formula, symmetry, system, functional, remark, result
InGa6As7, I-4m2, -, r²SCAN, -, a-axis lattice constant 4.045 Å; c lattice constant 40.24 Å
VNbF6, Fm-3m, "Mo replacing Nb (Mo_Nb), 1 in every 4 substituted", r²SCAN, not the ground state, a-axis lattice constant 8.013 Å; average bond length at the dopant site (6 nearest neighbors) 2.032 Å; change in cell volume per atom -1.078 %